DFT results

- Tl8Al6Si6O24BrF (space group P23), temperature: 300: Boltzmann equation in PET-MAD, on a structure that the potential relaxed and DFT didn't average phonon thermal conductivity at 300 K from Boltzmann transport with an ML potential 1.07 W/(m K), κL along the highest-κL direction (BTE, MLIP, 300 K) 1.07 W/(m K), phonon thermal conductivity κph in the direction where it is lowest, from the Boltzmann equation with an ML potential at 300 K 1.07 W/(m K), anisotropy factor κ_lat(max)/κ_lat(min) at T = 300 K from the BTE with MLIP force constants 1.00, mean lattice contribution to the thermal conductivity at 300 K with all elements monoisotopic (Boltzmann equation, machine-learnt potential) 1.07 W/(m K), avg. phonon linewidth/frequency (300 K, BTE, ML potential) 6.40 %
- Al2GeO5 (space group Pnma), temperature: 300: Boltzmann equation in PET-MAD, on a structure that the potential relaxed and DFT didn't average phonon thermal conductivity at 300 K from Boltzmann transport with an ML potential 10.42 W/(m K), mean lattice contribution to the thermal conductivity at 300 K with all elements monoisotopic (Boltzmann equation, machine-learnt potential) 10.51 W/(m K), avg. phonon linewidth/frequency (300 K, BTE, ML potential) 1.55 %, relative coherence contribution to the lattice thermal conductivity at 300 K (BTE, machine-learned potential) 5.77 %, τ_4ph⁻¹/τ_tot⁻¹ for heat-carrying phonons at T = 300 K (machine-learned potential, Boltzmann equation) 13.8 %, κ-weighted median phonon MFP (MLIP, BTE, 300 K) 48.9 nm
- Sr2Mg10Si3As4 (space group P-3m1), temperature: 300: Boltzmann equation in PET-MAD, on a structure that the potential relaxed and DFT didn't average phonon thermal conductivity at 300 K from Boltzmann transport with an ML potential 4.55 W/(m K), κL along the highest-κL direction (BTE, MLIP, 300 K) 5.33 W/(m K), phonon thermal conductivity κph in the direction where it is lowest, from the Boltzmann equation with an ML potential at 300 K 2.99 W/(m K), anisotropy factor κ_lat(max)/κ_lat(min) at T = 300 K from the BTE with MLIP force constants 1.78, mean lattice contribution to the thermal conductivity at 300 K with all elements monoisotopic (Boltzmann equation, machine-learnt potential) 4.69 W/(m K), avg. phonon linewidth/frequency (300 K, BTE, ML potential) 1.28 %
- Mg49Ge17Bi6Sb4 (space group F-43m), temperature: 300: Boltzmann equation in PET-MAD, on a structure that the potential relaxed and DFT didn't average phonon thermal conductivity at 300 K from Boltzmann transport with an ML potential 0.94 W/(m K), κL along the highest-κL direction (BTE, MLIP, 300 K) 0.94 W/(m K), phonon thermal conductivity κph in the direction where it is lowest, from the Boltzmann equation with an ML potential at 300 K 0.94 W/(m K), anisotropy factor κ_lat(max)/κ_lat(min) at T = 300 K from the BTE with MLIP force constants 1.00, mean lattice contribution to the thermal conductivity at 300 K with all elements monoisotopic (Boltzmann equation, machine-learnt potential) 0.94 W/(m K), avg. phonon linewidth/frequency (300 K, BTE, ML potential) 2.46 %
- Be2GeO4 (space group R-3), temperature: 300: Boltzmann equation in PET-MAD, on a structure that the potential relaxed and DFT didn't average phonon thermal conductivity at 300 K from Boltzmann transport with an ML potential 30.66 W/(m K), κL along the highest-κL direction (BTE, MLIP, 300 K) 39.94 W/(m K), phonon thermal conductivity κph in the direction where it is lowest, from the Boltzmann equation with an ML potential at 300 K 26.03 W/(m K), anisotropy factor κ_lat(max)/κ_lat(min) at T = 300 K from the BTE with MLIP force constants 1.53, mean lattice contribution to the thermal conductivity at 300 K with all elements monoisotopic (Boltzmann equation, machine-learnt potential) 32.23 W/(m K), avg. phonon linewidth/frequency (300 K, BTE, ML potential) 0.40 %
- SrCaHgAs2 (space group Cmc21), temperature: 300: Boltzmann equation in PET-MAD, on a structure that the potential relaxed and DFT didn't average phonon thermal conductivity at 300 K from Boltzmann transport with an ML potential 0.86 W/(m K), κL along the highest-κL direction (BTE, MLIP, 300 K) 1.22 W/(m K), phonon thermal conductivity κph in the direction where it is lowest, from the Boltzmann equation with an ML potential at 300 K 0.53 W/(m K), anisotropy factor κ_lat(max)/κ_lat(min) at T = 300 K from the BTE with MLIP force constants 2.31, mean lattice contribution to the thermal conductivity at 300 K with all elements monoisotopic (Boltzmann equation, machine-learnt potential) 0.86 W/(m K), avg. phonon linewidth/frequency (300 K, BTE, ML potential) 3.79 %
- ordered Mg0.375Cd0.625S (space group P3m1), temperature: 300: Boltzmann equation in PET-MAD, on a structure that the potential relaxed and DFT didn't average phonon thermal conductivity at 300 K from Boltzmann transport with an ML potential 7.64 W/(m K), κL along the highest-κL direction (BTE, MLIP, 300 K) 9.87 W/(m K), phonon thermal conductivity κph in the direction where it is lowest, from the Boltzmann equation with an ML potential at 300 K 3.16 W/(m K), anisotropy factor κ_lat(max)/κ_lat(min) at T = 300 K from the BTE with MLIP force constants 3.12, mean lattice contribution to the thermal conductivity at 300 K with all elements monoisotopic (Boltzmann equation, machine-learnt potential) 7.97 W/(m K), avg. phonon linewidth/frequency (300 K, BTE, ML potential) 1.08 %
- Zn2TaN3 (space group Cmc21), temperature: 300: Boltzmann equation in PET-MAD, on a structure that the potential relaxed and DFT didn't average phonon thermal conductivity at 300 K from Boltzmann transport with an ML potential 27.75 W/(m K), κL along the highest-κL direction (BTE, MLIP, 300 K) 30.18 W/(m K), phonon thermal conductivity κph in the direction where it is lowest, from the Boltzmann equation with an ML potential at 300 K 25.06 W/(m K), anisotropy factor κ_lat(max)/κ_lat(min) at T = 300 K from the BTE with MLIP force constants 1.20, mean lattice contribution to the thermal conductivity at 300 K with all elements monoisotopic (Boltzmann equation, machine-learnt potential) 29.31 W/(m K), avg. phonon linewidth/frequency (300 K, BTE, ML potential) 0.74 %
- KSnN (space group P63mc), temperature: 300: Boltzmann equation in PET-MAD, on a structure that the potential relaxed and DFT didn't average phonon thermal conductivity at 300 K from Boltzmann transport with an ML potential 13.35 W/(m K), κL along the highest-κL direction (BTE, MLIP, 300 K) 18.55 W/(m K), phonon thermal conductivity κph in the direction where it is lowest, from the Boltzmann equation with an ML potential at 300 K 2.95 W/(m K), anisotropy factor κ_lat(max)/κ_lat(min) at T = 300 K from the BTE with MLIP force constants 6.28, mean lattice contribution to the thermal conductivity at 300 K with all elements monoisotopic (Boltzmann equation, machine-learnt potential) 14.78 W/(m K), avg. phonon linewidth/frequency (300 K, BTE, ML potential) 0.80 %
- Cs3MnO3 (space group P-1), temperature: 300: Boltzmann equation in PET-OMat, on a structure that the potential relaxed and DFT didn't average phonon thermal conductivity at 300 K from Boltzmann transport with an ML potential 0.58 W/(m K), κL along the highest-κL direction (BTE, MLIP, 300 K) 0.72 W/(m K), phonon thermal conductivity κph in the direction where it is lowest, from the Boltzmann equation with an ML potential at 300 K 0.40 W/(m K), anisotropy factor κ_lat(max)/κ_lat(min) at T = 300 K from the BTE with MLIP force constants 1.79, mean lattice contribution to the thermal conductivity at 300 K with all elements monoisotopic (Boltzmann equation, machine-learnt potential) 0.58 W/(m K), avg. phonon linewidth/frequency (300 K, BTE, ML potential) 7.80 %
- NiPd2S3 (space group P42/mmc), temperature: 300: Boltzmann equation in PET-MAD, on a structure that the potential relaxed and DFT didn't average phonon thermal conductivity at 300 K from Boltzmann transport with an ML potential 21.14 W/(m K), κL along the highest-κL direction (BTE, MLIP, 300 K) 26.82 W/(m K), phonon thermal conductivity κph in the direction where it is lowest, from the Boltzmann equation with an ML potential at 300 K 9.77 W/(m K), anisotropy factor κ_lat(max)/κ_lat(min) at T = 300 K from the BTE with MLIP force constants 2.74, mean lattice contribution to the thermal conductivity at 300 K with all elements monoisotopic (Boltzmann equation, machine-learnt potential) 22.68 W/(m K), avg. phonon linewidth/frequency (300 K, BTE, ML potential) 0.48 %
- BaPb7Sn7TeO24 (space group R3), temperature: 300: Boltzmann equation in PET-MAD, on a structure that the potential relaxed and DFT didn't average phonon thermal conductivity at 300 K from Boltzmann transport with an ML potential 1.71 W/(m K), κL along the highest-κL direction (BTE, MLIP, 300 K) 2.24 W/(m K), phonon thermal conductivity κph in the direction where it is lowest, from the Boltzmann equation with an ML potential at 300 K 0.64 W/(m K), anisotropy factor κ_lat(max)/κ_lat(min) at T = 300 K from the BTE with MLIP force constants 3.52, mean lattice contribution to the thermal conductivity at 300 K with all elements monoisotopic (Boltzmann equation, machine-learnt potential) 1.71 W/(m K), avg. phonon linewidth/frequency (300 K, BTE, ML potential) 2.48 %
- Sr3Ir2O8 (space group P-62c), temperature: 300: Boltzmann equation in PET-OMat, on a structure that the potential relaxed and DFT didn't (remark: without scattering by spins) average phonon thermal conductivity at 300 K from Boltzmann transport with an ML potential 3.91 W/(m K), mean lattice contribution to the thermal conductivity at 300 K with all elements monoisotopic (Boltzmann equation, machine-learnt potential) 4.05 W/(m K)
- K2Hg3NiO6 (space group R-3), temperature: 300: Boltzmann equation in PET-MAD, on a structure that the potential relaxed and DFT didn't average phonon thermal conductivity at 300 K from Boltzmann transport with an ML potential 2.04 W/(m K), κL along the highest-κL direction (BTE, MLIP, 300 K) 3.37 W/(m K), phonon thermal conductivity κph in the direction where it is lowest, from the Boltzmann equation with an ML potential at 300 K 1.38 W/(m K), anisotropy factor κ_lat(max)/κ_lat(min) at T = 300 K from the BTE with MLIP force constants 2.45, mean lattice contribution to the thermal conductivity at 300 K with all elements monoisotopic (Boltzmann equation, machine-learnt potential) 2.06 W/(m K), avg. phonon linewidth/frequency (300 K, BTE, ML potential) 2.69 %
- Lu2VReB8 (space group Pmc21), temperature: 300: Boltzmann equation in PET-MAD, on a structure that the potential relaxed and DFT didn't average phonon thermal conductivity at 300 K from Boltzmann transport with an ML potential 17.11 W/(m K), κL along the highest-κL direction (BTE, MLIP, 300 K) 18.85 W/(m K), phonon thermal conductivity κph in the direction where it is lowest, from the Boltzmann equation with an ML potential at 300 K 14.73 W/(m K), anisotropy factor κ_lat(max)/κ_lat(min) at T = 300 K from the BTE with MLIP force constants 1.28, mean lattice contribution to the thermal conductivity at 300 K with all elements monoisotopic (Boltzmann equation, machine-learnt potential) 17.45 W/(m K), avg. phonon linewidth/frequency (300 K, BTE, ML potential) 0.72 %
- Rb2Mg2Zn3Sb4 (space group Cmcm), temperature: 300: Boltzmann equation in PET-MAD, on a structure that the potential relaxed and DFT didn't average phonon thermal conductivity at 300 K from Boltzmann transport with an ML potential 1.20 W/(m K), mean lattice contribution to the thermal conductivity at 300 K with all elements monoisotopic (Boltzmann equation, machine-learnt potential) 1.21 W/(m K), avg. phonon linewidth/frequency (300 K, BTE, ML potential) 2.70 %, relative coherence contribution to the lattice thermal conductivity at 300 K (BTE, machine-learned potential) 13.00 %, τ_4ph⁻¹/τ_tot⁻¹ for heat-carrying phonons at T = 300 K (machine-learned potential, Boltzmann equation) 14.0 %, κ-weighted median phonon MFP (MLIP, BTE, 300 K) 22.1 nm